Computed values

Formula & Space group & Theory & Remark & Heat of formation [eV atom⁻¹] \\
\hline
BiCrBr6 & C2 & LAK & doubtful: it includes the strain energy of another functional's geometry & -1.11 \\
Ti₂Cr & I4/mmm, tetragonal & DFT (LDA) & - & 0.04 \\
MnAu₃Al & P2₁/m, monoclinic & SevenNet-0 (machine-learned potential) & - & -0.25 \\
CoPt₄Fe₃ & I4/mmm, tetragonal & DFT-PBEsol & not the ground state; doubtful & -0.18 \\